Formula; System; Method; Remark; Result
Zn at the symmetric (10-12)[1-210] tilt GB in Ru (hcp); dopant on Ru site, 2.92 dopant atoms/nm²; LAK + Landauer transport; "the same calculation in r2SCAN missed its lab check on pure metals' clean boundaries; may not be converged"; "impurity-induced excess boundary resistance (resistance × area) 0.030 fΩ m²; RA 0.580 fΩ m²; 1 − T̄ (T̄ = mean electron transmission probability) 50.3 %; Landauer conductance divided by cross-sectional area 0.8672 ×10¹⁵ S/m²"
methylated amorphous SiO2 as a model for SiOCH, with 2.8 Si–CH3 nm⁻² and 1.4 OH nm⁻²; reaction O-H* + Hf(MeCp)2Me(OMe) → O-Hf(MeCp)2(OMe)* + CH4 (Hf(MeCp)2Me(OMe) = methoxo(methyl)bis(methylcyclopentadienyl)hafnium), slab cell with a surface area of 1.45 nm²; HSE06-D3(BJ)//r²SCAN+rVV10; "not checked against measurements; one patch of a glass that a learned potential made; the slab may have a lower form"; "energy of the adsorbed products relative to the separated reactants -2.78 eV; reaction energy between isolated reactants and isolated products -2.59 eV; desorption energy E_des of the gas-phase product 0.19 eV"
the reactant complex of the gas-phase reaction Hf(CH3O)(MeCp)2(CH3) + SiH3NHSiH3 → Hf(N(SiH3)2)(CH3O)(MeCp)2 + CH4; "singlet; second reactant: a molecular model of an imide bridge; surface modeled: silicon nitride"; r²SCAN-D4//ωB97X-D3(BJ); not checked against measurements; enthalpy at 298 K with respect to the infinitely separated reactants -29.2 kJ/mol
gas-phase reaction ScCp2(NHtBu) → ScCp2 + NHtBu; -; a collision-limit estimate on ωB97M(2)//PBE0-D3(BJ); not checked against measurements; "maximum possible log10 k∞ at 200 °C, k∞ in s⁻¹ -19.4; maximum possible log10 k∞ at 300 °C, k∞ in s⁻¹ -12.4; maximum possible log10 k∞ at 400 °C, k∞ in s⁻¹ -7.5"